{"compound": "adsorbate-free Cu (111) facet", "system": "surface Cu atom (bonded to 9 Cu, and to Cl of the adsorbate; level with the adsorbate-free surface's top heavy atom; one of 3 alike) beside reacted SiHCl3 (split into Cl2HSi (on Cu) and Cl (on Cu)), adsorbate coverage of 1.14 per nm²", "method": "RPBE ΔSCF on r2SCAN+rVV10 geometries", "remark": "its lab check passed, but had no case like this; other products may be lower", "core-level Cu 2p3/2 binding energy (from the Fermi level, calibrated to one measured line) [eV]": 932.57, "core-level Cu 2p3/2 binding-energy shift (relative to the substrate's own line) [eV]": -0.24}